Calculated properties

crystal  system  functional  result
(Y, Mo) co-doped monoclinic ZrO₂ (P21/c) with 6.25% Y and 3.12% Mo on the cation sites  σ = 0, single SQS configuration, Zr₂₉Y₂MoO₆₄  r2SCAN+rVV10  effective coordination number of Y 6.7; mean bond length of Y 2.254 Å; effective coordination number of Zr 6.7; mean bond length of Zr 2.142 Å; effective coordination number of Mo 5.7; mean bond length of Mo 1.948 Å
polar o-HfO₂ co-doped on the cation sublattice with Y (6.25%) and W (3.12%)  σ = 0, single SQS configuration, Hf₂₉Y₂WO₆₄  r2SCAN+rVV10  effective coordination number of Y 6.7; mean bond length of Y 2.257 Å; effective coordination number of Hf 6.7; mean bond length of Hf 2.131 Å; effective coordination number of W 6.3; mean bond length of W 1.970 Å